Calculated properties

When Ba2ThHfO6 (space group I4/m) is calculated with r²SCAN shifted to the HSE06 gap, the refractive index at long wavelengths is 1.98, the electronic permittivity is 3.93, the refractive index at 589 nm is 2.02, the birefringence at long wavelengths is 0.025, the birefringence at 589 nm is 0.027 and the Abbe number is 42. When rocksalt BaS is calculated with r²SCAN+rVV10 shifted to the HSE06 gap, the refractive index at long wavelengths is 2.10, the electronic permittivity is 4.40, the refractive index at 589 nm is 2.19, the Abbe number is 14, the onset of direct absorption at 1 per μm is 3.25 eV and the calculated onset above band gap is 0.13 eV. When it is measured, the refractive index is 2.155 (at 589 nm, 298 K) and the electronic permittivity is 4.64 (rock-salt). We ran r²SCAN shifted to the HSE06 gap on YScO₃ (space group R-3) and found that its refractive index at long wavelengths is 1.95, its electronic permittivity is 3.80, its refractive index at 589 nm is 1.98, its birefringence at long wavelengths is 0.053, its birefringence at 589 nm is 0.056 and its Abbe number is 43. When S₅I₂O₁₈ (space group C2/c) is calculated with r²SCAN+rVV10 shifted to the HSE06 gap, the refractive index at long wavelengths is 1.80, the electronic permittivity is 3.26, the refractive index at 589 nm is 1.84, the birefringence at long wavelengths is 0.186, the birefringence at 589 nm is 0.210 and the Abbe number is 30. When C₁₂H₁₀Br₂N₂Zn (space group P-1) is calculated with r²SCAN+rVV10 shifted to the HSE06 gap, the refractive index at long wavelengths is 1.92, the electronic permittivity is 3.68, the refractive index at 589 nm is 2.06, the birefringence at long wavelengths is 0.535, the birefringence at 589 nm is 0.763 and the onset of direct absorption at 1 per μm is 2.97 eV. We ran r²SCAN shifted to the HSE06 gap on Ca2RhSnO6 (space group P21/c) and found that its refractive index at long wavelengths is 2.59, its electronic permittivity is 6.73, its refractive index at 589 nm is 2.03, its birefringence at long wavelengths is 0.253, its birefringence at 589 nm is 1.989 and its onset of direct absorption at 1 per μm is 1.77 eV. When In(TeO₃)Br (space group P2₁/c) is calculated with r²SCAN+rVV10 shifted to the HSE06 gap, the refractive index at long wavelengths is 2.07, the electronic permittivity is 4.30, the refractive index at 589 nm is 2.14, the birefringence at long wavelengths is 0.174, the birefringence at 589 nm is 0.190 and the Abbe number is 25. We ran r²SCAN+rVV10 shifted to the HSE06 gap on C₁₀H₁₄CdN₄O₄ (space group P-1) and found that its refractive index at long wavelengths is 1.67, its electronic permittivity is 2.78, its refractive index at 589 nm is 1.69, its birefringence at long wavelengths is 0.240, its birefringence at 589 nm is 0.257 and its Abbe number is 42.